Computed values

Crystal, Theory, Remark, Result
dissociation of adsorbed CH₂CHCH into adsorbed CHCHCH and H on the Co/Si-terminated CoSi₂(110) surface, optB88-vdW//rev-vdW-DF2, the same calculation in rev-vdW-DF2 missed its lab check, activation barrier from the adsorbed reactant 0.97 eV
the reaction H2O* → OH* + H* on Mo(321), RPBE//rev-vdW-DF2, -, activation barrier from the adsorbed reactant 0.54 eV; energy of the transition state relative to the gas-phase reactant 0.07 eV